Formula & Symmetry & System & Method & N(E) within ~0.2 eV of E$_{F}$ [states/eV per atom] & Average electron speed at the Fermi level [10⁵ m/s] & Drude plasma energy ħω_p averaged over directions [eV] & ρ$_{0λ}$ averaged over transport directions [10⁻¹⁶ Ω m²] \\
\hline
HfNi & Cmcm & fixed HfPd cell & r²SCAN & 0.658 & 3.182 & 3.408 & 16.03 \\